SnSbS2Br (P21/m); r2SCAN+rVV10 shifted to the HSE06 gap; 589 nm refractive index along an indicatrix axis inclined at 28° to a: 2.92; RI at 589 nm (along b): 3.03; refractive index (589 nm, 14° from c): 3.08
C13H11CoNO6 (P-1); r2SCAN+rVV10; Nv at 300 K: 9.6e+20 cm⁻³; E(VB) − E(VB−1) in the spin channel of the valence-band maximum: 0.08 eV; magnitude of the VBM offset between spin channels: 0.52 eV
NbRu6In5 (Cmmm); r2SCAN meta-GGA; mean atomic volume: 16.2 Å³/atom
TiAu4 (I4/m); r2SCAN meta-GGA; bulk modulus B: 158 GPa
Pb2Cu2Cl7 (C2/m); r2SCAN+U+rVV10; ΔE_hull: 97 meV/atom; mass density: 4.36 g/cc; spin-orbit-corrected formation energy per atom: -0.941 eV/atom
C12H14N4O6 (P-1); r2SCAN+rVV10; me*: 5.60 mₑ
SrCaAl4 (F-43m); r2SCAN meta-GGA; abs. cross section per particle volume (small sphere in water, 400–700 nm): 18 μm²/μm³; abs. cross section per particle volume (small sphere in water, 700–1350 nm): 5.2 μm²/μm³
Nb2Ni2Ru (P4/mbm); r2SCAN meta-GGA; mean atomic volume: 14.1 Å³/atom